Simulation summary

Calculations on Sr₂MgIrO₆ [No. 87] with r²SCAN yield a strontium electric field gradient (V_zz) of -2.82 ×10²¹ V/m², a Sr-site field-gradient asymmetry parameter of 0.00, a size of the Sr NMR quadrupolar coupling C_Q of 20.8 MHz, a highest zero-field quadrupole resonance frequency of the Sr nuclei of 3.47 MHz, a magnesium electric field gradient (V_zz) of 0.129 ×10²¹ V/m² and a Mg-site field-gradient asymmetry parameter of 0.00.

Calculations on Nb₂Fe₃Sn [No. 194] with r²SCAN yield a niobium electric field gradient (V_zz) of -3.02 ×10²¹ V/m², a Nb-site field-gradient asymmetry parameter of 0.00, a size of the Nb NMR quadrupolar coupling C_Q of 23.4 MHz, a highest zero-field quadrupole resonance frequency of the Nb nuclei of 3.90 MHz, an iron electric field gradient (V_zz) of -4.28 ×10²¹ V/m² and a Fe-site field-gradient asymmetry parameter of 0.63.

Calculations on Ba₂Sr₄Sb₃F₂ [No. 139] with r²SCAN+rVV10 yield a strontium electric field gradient (V_zz) of 4.21 ×10²¹ V/m², a Sr-site field-gradient asymmetry parameter of 0.24, a size of the Sr NMR quadrupolar coupling C_Q of 31.1 MHz, a highest zero-field quadrupole resonance frequency of the Sr nuclei of 5.15 MHz, a fluorine electric field gradient (V_zz) of -2.03 ×10²¹ V/m² and a F-site field-gradient asymmetry parameter of 0.00.

Calculations on Y₅NiCu₄ [No. 123] with r²SCAN yield a nickel electric field gradient (V_zz) of 0.27 ×10²¹ V/m², a Ni-site field-gradient asymmetry parameter of 0.00, a size of the Ni NMR quadrupolar coupling C_Q of 1.05 MHz and a highest zero-field quadrupole resonance frequency of the Ni nuclei of 0.524 MHz.